{"formula": "monoclinic zirconium oxide", "sg": "No. 14", "case": "La–La defect pair (LaZr–LaZr), charge -1, spin 1/2, about C1 symmetry, nucleus: Zr with 7 O at 2.05 to 2.27 Å, 2.18 Å from the atom with the most spin", "xc": "DD-PBE0 on HSE06 geometries", "remark": "this charge is never the stable one; the isotropic part lacks core polarization", "axial hyperfine parameter b of ⁹¹Zr (defined by A∥ = a + 2b) [MHz]": 0.38}